Computed values

Compound, Symmetry, Case, Theory, Remark, Result
Nb₄Ti, C2/m, -, r²SCAN, -, shortest distance from Ti to its first shell of neighbours 2.820 Å; longest distance from Ti to its first shell of neighbours 3.278 Å
BiRuO₃, Pm-3m, -, GGA-PBEsol, -, volume 12.1 Å³ per atom
D019 trititanium aluminide, -, +1.2% biaxial strain in the (10-10) plane, EAM (force field), -, "energy relative to the unstrained cell 3.259 meV/atom; mean in-plane stress, positive in tension 2.475 GPa"
HgAu₂SiS₂Se₂, Fmm2, -, HSE, -, computed smallest direct gap 0.476 eV; hole mass (harmonic mean over directions) 0.180 m_e
PtPd3P, C2/m, -1% biaxial strain in the (001) plane, PET-MAD-S 1.6 (machine-learned potential), -, "energy relative to the unstrained cell 3.022 meV/atom; mean in-plane stress, positive in tension -3.207 GPa"
FeIrCaP₂, I-4m2, -, vdW-DF2, doubtful: it relaxed to a cell whose proportions differ from the given one's by over 8%, volume 17.8 Å³ per atom
Zr3Pd, Pm-3n, -, GGA-PBEsol, -, density of states within about 0.2 eV of the Fermi level 1.227 states/eV per atom; shear modulus (Hill average) 29.32 GPa; Young's modulus (Hill average) 81.61 GPa; elastic constant C11 207.1 GPa; elastic constant C12 84.41 GPa; elastic constant C44 17.00 GPa
Al₄CuNi₂, R3m, -, BEEF-vdW, -, formation energy -0.21 eV per atom
GaCs₂H₄F, P4/mmm, on the lattice of Cs2AlH4F, RS-DDH, -, computed smallest direct gap 3.870 eV; median energy of the optical transitions 10.85 eV
HgGeSe, Pmn21, +1.2% biaxial strain in the (001) plane, DFT-LDA, -, computed band gap 0.00 eV
PbGe₂SeTe₂, I4/mmm, -, GGA-PBEsol, -, volume 26.7 Å³ per atom
CaAgAs, P-6m2, -, DFT-LDA, -, bulk modulus 66 GPa
Hg₃K₂FrSb₂, R-3m, -, PET-MAD-S 1.6 (machine-learned potential), -, volume 35.1 Å³ per atom
TaZr₂HfTe₈, C2/m, -, rev-vdW-DF2, -, volume 28.8 Å³ per atom
Ag2TiN2, P-3m1, -, GGA-PBEsol, -, formation energy -0.29 eV per atom
MgSc2Rh, P4/mmm, on the lattice of MgSc2Co, r²SCAN, -, computed band gap 0.00 eV
TaHf₅GeC₃, P3m1, -, r²SCAN, -, volume 16.1 Å³ per atom
FeCaSi₂, Cmcm, at 5 GPa, GGA-PBEsol, -, net magnetic moment 0.00 μB per atom
Co2B3, P63/mmc, -, PET-OMat-S (machine-learned potential), without LO-TO splitting, highest zone-center phonon frequency 684 cm⁻¹
ordered ZnGa₀.₅Al₁.₅O₄, Cm, -, LDA+U, -, computed band gap 2.67 eV
C₆H₄S₄, P2₁/c, at 3 GPa, PBEsol+D3(BJ), -, hole mass (harmonic mean over directions) 1.590 m_e
Al₂Au₂Li₂Sr, R-3m, on the lattice of SrMg2Au2Al2, PET-OMat-S (machine-learned potential), -, bulk modulus 23 GPa
Ta₄Zr, Fmmm, -, SevenNet-0 (machine-learned potential), doubtful: it relaxed to a cell whose proportions differ from the given one's by over 8%, lowest optical phonon at the zone centre (negative if imaginary) 26.83 cm⁻¹
Zr2NbSb, P4/mmm, -, GGA-PBEsol, -, formation energy -0.44 eV per atom